Calculated properties

* Rb2KInI3Br (space group Pm): HSE06 average nearest-neighbor distance around Br (CN = 6) 3.510 Å, average nearest-neighbor distance around I (CN = 6) 3.616 Å
* monoclinic RbCsAg<sub>3</sub>AuSb<sub>2</sub> (space group Cm, #8): PBEsol orientationally averaged effective hole mass (harmonic average) 0.260 m₀, G<sub>VRH</sub> 6.48 GPa, aggregate Young's modulus Y (VRH) 17.94 GPa, ν (Hill average) 0.385, longitudinal sound velocity v<sub>l</sub> (polycrystalline) 2.491 km/s